With r2SCAN, we obtain for Ba1 F5 Ga1 (space group P212121) a mass density of 5.14 g/cm^3, a formation energy with respect to competing phases of -77 meV/atom and an atomisation energy per atom of 4.85 eV per atom.
Calculations on Nb1 Tc1 Zr1 (space group I4mm) with r2SCAN yield a mass density of 8.71 g/cm^3, a formation energy with respect to competing phases of 9 meV/atom and a D(EF) of 0.71 per eV per atom.